## bare Cu(111) versus hydroxylated hexagonal La2O3(0001), with 10.0 OH per nm², initial uptake of HfCl4 with no inhibitor, precursor at 10 Pa
transition-state theory on rev-vdW-DF2//r2SCAN+rVV10 (no better than guessing on published processes) results
remark: this method missed its lab check on sticking probabilities; first steps on ideal surfaces, not a film's selectivity; the limits are for a further step that takes 1 s or no time; the slab has a lower form; this approach missed its lab check on selectivity; uptake on La2O3 may be too high
lower bound on log10(r_uptake on Cu(111) / r_uptake on La2O3) at 150 °C: -8.8
lower bound on log10(r_uptake on Cu(111) / r_uptake on La2O3) at 250 °C: -10.2
lower bound on log10(r_uptake on Cu(111) / r_uptake on La2O3) at 350 °C: -11.1
upper limit of log10(R_Cu(111)/R_La2O3) for uptake at 150 °C: 0.0
upper limit of log10(R_Cu(111)/R_La2O3) for uptake at 250 °C: 0.0
upper limit of log10(R_Cu(111)/R_La2O3) for uptake at 350 °C: -0.1